Simulation summary

| Crystal | Symmetry | System | Method | Result | lab value |
|---|---|---|---|---|---|
| HgPbTe2 | P63mc | - | GGA-PBEsol | D_calc 6.919 g/cc; mean nearest-neighbour (NN) spacing 2.889 Å; unit-cell edge length a 4.592 Å; lattice parameter c 17.43 Å; mean Pb-site bond distance (CN = 4) 3.140 Å | - |
| MgSbSe3 | R-3 | - | r²SCAN+D3(BJ) | D_calc 4.820 g/cc; mean nearest-neighbour (NN) spacing 2.546 Å; unit-cell edge length a 6.675 Å; lattice parameter c 20.52 Å; mean Sb-site bond distance (CN = 4) 2.554 Å | - |
| Zr2Ga3 | Cmcm | - | GGA-PBEsol | D_calc 7.241 g/cc; mean nearest-neighbour (NN) spacing 2.584 Å; unit-cell edge length a 3.596 Å; unit cell dimension b 24.81 Å; lattice parameter c 4.025 Å; Zr-site bond distance averaged over the first neighbor shell 2.996 Å | - |
| BaCu | Pnma | - | GGA-PBEsol | D_calc 5.469 g/cc; mean nearest-neighbour (NN) spacing 2.870 Å; unit-cell edge length a 8.467 Å; unit cell dimension b 4.478 Å; lattice parameter c 6.434 Å; mean Cu-site bond distance (CN = 9) 3.192 Å | - |
| RuAl2 | Fm-3m | - | r²SCAN | D_calc 5.223 g/cc; mean nearest-neighbour (NN) spacing 2.520 Å; unit-cell edge length a 5.820 Å; mean Ru-site bond distance (CN = 8) 2.520 Å | RuAl2 (Fddd): density = 6.206 g/cm³ (X-ray) |
| Pd2NCl | P-6m2 | - | rev-vdW-DF2 | D_calc 6.088 g/cc; mean nearest-neighbour (NN) spacing 2.133 Å; unit-cell edge length a 3.607 Å; lattice parameter c 19.05 Å; Pd-site bond distance averaged over the first neighbor shell 2.066 Å | - |
| Sn7S2Se2Te3 | C2/m | - | r²SCAN | D_calc 5.930 g/cc; mean nearest-neighbour (NN) spacing 2.944 Å; unit-cell edge length a 19.13 Å; unit cell dimension b 4.310 Å; lattice parameter c 10.49 Å; conventional-cell β 111.5 degrees | - |
| Ir2RhSe8 | P-1 | - | r²SCAN | D_calc 8.514 g/cc; mean nearest-neighbour (NN) spacing 2.465 Å; unit-cell edge length a 6.016 Å; unit cell dimension b 6.016 Å; lattice parameter c 6.032 Å; Se-site bond distance averaged over the first neighbor shell 2.494 Å | - |
| RbLiPtF6 | P-31c | - | r²SCAN | D_calc 4.498 g/cc; mean nearest-neighbour (NN) spacing 2.050 Å; unit-cell edge length a 5.246 Å; lattice parameter c 12.44 Å | - |
| low-cristobalite AlPO4 | C2221 | - | r²SCAN | D_calc 2.292 g/cc; mean nearest-neighbour (NN) spacing 1.559 Å; unit-cell edge length a 7.101 Å; unit cell dimension b 7.112 Å; lattice parameter c 6.998 Å; minimum nearest-neighbour distance for Al 1.736 Å | density = 2.28 g/cm³ (orthorhombic (pseudotetragonal), calculated from X-ray cell), a = 5.01 Å (C30 type, on the paper's own axes) |
| CuSnCl3 | Pm | - | GGA-PBEsol | D_calc 3.610 g/cc; mean nearest-neighbour (NN) spacing 2.352 Å; unit-cell edge length a 5.759 Å; unit cell dimension b 3.999 Å; lattice parameter c 5.908 Å; conventional-cell β 102.6 degrees | - |
| ZrV3N4 | Cmmm | - | GGA-PBEsol | D_calc 6.670 g/cc; mean nearest-neighbour (NN) spacing 2.070 Å; unit-cell edge length a 5.932 Å; unit cell dimension b 8.428 Å; lattice parameter c 2.989 Å; mean V-site bond distance (CN = 6) 2.083 Å | - |
| PtMoO4 | Pnc2 | - | r²SCAN | D_calc 8.378 g/cc; mean nearest-neighbour (NN) spacing 1.896 Å | - |
| Ga4NAs3 | Pmm2 | - | r²SCAN | D_calc 5.523 g/cc; mean nearest-neighbour (NN) spacing 2.214 Å; unit-cell edge length a 3.813 Å; unit cell dimension b 7.689 Å; lattice parameter c 5.308 Å | - |
| BaRhSbO6 | P-31c | - | r²SCAN | D_calc 5.483 g/cc; mean nearest-neighbour (NN) spacing 2.047 Å; unit-cell edge length a 5.273 Å; lattice parameter c 11.52 Å; mean Sb-site bond distance (CN = 6) 1.996 Å | - |
| Pt2GaSn | Fdd2 | - | GGA-PBEsol | D_calc 13.22 g/cc; mean nearest-neighbour (NN) spacing 2.594 Å; unit-cell edge length a 10.93 Å; unit cell dimension b 14.06 Å; lattice parameter c 7.570 Å; mean Ga-site bond distance (CN = 6) 2.585 Å | - |
| W2VSnTe8 | P3m1 | - | rev-vdW-DF2 | D_calc 8.106 g/cc; mean nearest-neighbour (NN) spacing 2.814 Å; unit-cell edge length a 3.617 Å; lattice parameter c 28.17 Å; mean Te-site bond distance (CN = 3) 2.814 Å | - |
| copper antimony ditelluride (CuSbTe2) | Cmmm | - | GGA-PBEsol | D_calc 7.495 g/cc; mean nearest-neighbour (NN) spacing 2.761 Å; unit-cell edge length a 5.826 Å; unit cell dimension b 8.337 Å; lattice parameter c 4.019 Å; mean Cu-site bond distance (CN = 6) 2.777 Å | - |
| WSi7C8 | P3m1 | - | r²SCAN | D_calc 4.642 g/cc; mean nearest-neighbour (NN) spacing 1.894 Å; unit-cell edge length a 3.086 Å; lattice parameter c 20.67 Å; mean W-site bond distance (CN = 4) 2.045 Å | - |
| HfPdCoGa | F-43m | - | r²SCAN | D_calc 11.31 g/cc; mean nearest-neighbour (NN) spacing 2.702 Å; unit-cell edge length a 6.239 Å; mean Co-site bond distance (CN = 8) 2.702 Å | - |
| Cr3Te4 | R-3 | - | r²SCAN | D_calc 6.857 g/cc; mean nearest-neighbour (NN) spacing 2.544 Å; unit-cell edge length a 10.06 Å; lattice parameter c 11.04 Å; Te-site bond distance averaged over the first neighbor shell 2.674 Å | - |
| Sc4PAsBi2 | Imma | C2/m ordering, 62% unlike pairs | r²SCAN | D_calc 6.264 g/cc; mean nearest-neighbour (NN) spacing 2.787 Å; unit-cell edge length a 8.018 Å; unit cell dimension b 11.43 Å; lattice parameter c 8.145 Å | - |
| Pb2Zn2S3Te | R3m | - | HSE | D_calc 5.641 g/cc; mean nearest-neighbour (NN) spacing 2.584 Å; unit-cell edge length a 4.003 Å; lattice parameter c 48.92 Å; mean Zn-site bond distance (CN = 4) 2.410 Å | - |
| SrCd5Se6 | C2/m | - | HSE | D_calc 6.402 g/cc; mean nearest-neighbour (NN) spacing 2.789 Å; unit-cell edge length a 7.086 Å; unit cell dimension b 12.30 Å; lattice parameter c 7.084 Å; conventional-cell β 109.2 degrees | - |